ScAlB₃ (R3̄m) was studied in r2SCAN, where its magnetic moment per atom equals 0.00 μB/atom. CuMg₃O₄ (Pm3̄m) was studied in r2SCAN, where its shear modulus equals 111 GPa and its Young modulus equals 274 GPa.